Computed values

r²SCAN run on CaBi2TiO6 in R3 finished: static dielectric constant = 35.0